DFT results

We ran rVV10 on C7H7NO2Se4 in P21/c, No. 14 and found that its volume is 12.9 Å³ per atom.